First-principles data

[PBE] TiGeO4 (space group Cmmm): volume = 10.3 Å³/atom
[PBEsol] trigonal Ti2CN (space group P-3m1, No. 164): density of states within about 0.4 eV of the Fermi level = 0.418 states/eV per atom
[PBEsol] monoclinic SnTi2O6 (space group C2, No. 5), Sb-for-Ti substitution (Sb_Ti), 1 of 8 replaced (remark: doubtful): substitution energy = 6.45 eV
[PET-MAD-S 1.6 (machine-learned potential)] cubic Li2PdIn (space group F-43m, No. 216), neutral Li-site vacancy (V_Li) (next to 4 In and 4 Li), 32-atom cell, μ_i = μ_i(pure element): formation energy = 0.82 eV
[SevenNet-0+D3(BJ) (machine-learned potential)] trigonal Ga3AlAs2Sb2 (space group P3m1, No. 156), (11-20) facet, thickness t = 6.3 Å: surface energy = 0.61 J/m2
[LDA] trigonal TiPI (space group P3m1, No. 156), 2D slab, thickness 1 layer: cleavage energy = 0.34 J/m2
[PBEsol+D3(BJ)] BiSb3Se2Te4 (space group Cm), sheet, 2 layers: ionization potential = 4.92 eV
[r2SCAN] trigonal MgCdHgTe3 (space group P3m1, No. 156), Ga-for-Mg substitution (Ga_Mg), 1 of 4 replaced (remark: doubtful: the moment doesn't fit the electron count, so bands are partly filled on this k-mesh): theoretical widest gap near the Fermi level = 0.393 eV, theoretical gap between filled and empty levels = 0.000 eV
[r2SCAN] trigonal Ti3AlN4 (space group P3m1, No. 156), neutral interstitial Li atom (Li_i), 32-atom cell, μ_i = μ_i(pure element): formation energy = 1.31 eV
[PBE+D3(BJ)] monoclinic Ga2TeSe (space group Cm, No. 8), 2D slab, number of layers: 3: mean distance to the nearest neighbour = 2.520 Å, height between the outermost atoms = 14.43 Å
[WC] HAlO2, 2D slab: electron affinity = 1.08 eV
[rVV10] trigonal GaGe2SbTe5 (space group P3m1, No. 156), neutral interstitial F atom (F_i), 36-atom supercell: density of states within about 0.4 eV of the Fermi level = 0.342 states/eV per atom
[PBE] TiCoNiSi6 (space group P3m1), neutral H interstitial, 36-atom cell: largest shift of a host atom = 0.092 Å
[PBEsol] B2Te5 (space group I4/m), Zn substituting for B, 12.5% Zn: theoretical gap between filled and empty levels = 0.000 eV
[PET-OMat-S (machine-learned potential)] zinc-blende aluminum phosphide (space group F-43m, No. 216), neutral P-site vacancy (V_P), 54-atom cell, P-rich growth conditions: formation energy = 3.84 eV
[r2SCAN] GeBi2Te4, Cd-for-Bi substitution (Cd_Bi) (site 2 of 2) in a sheet, 1 of 8 replaced (remark: doubtful: it includes the strain energy of another functional's geometry): substitution energy = -0.10 eV